First-principles data

An I atom (in I3Ti; bonded to Ti, and to Ir of the surface; one of 2 alike) of reacted TiI4 (split into I3Ti (on Ir and O) and I (on Ir)) on Ir(111)-(2×2) with 0.25 ML of O in fcc sites (surface coverage 0.98 nm⁻²) was studied in r²SCAN on r²SCAN+rVV10 geometries (remark: other products may be lower), where its I Bader charge (ground state) equals -0.19 e, its atoms-in-molecules (AIM) charge on I with the core vacancy present and its charge counted equals 0.12 e, its change in adsorbate Bader electron population from the ground state to the core-hole state (overestimates electron transfer) equals 0.79 and its difference between the highest and lowest initial-state I 3d5/2 shifts of like atoms equals 0.23 eV.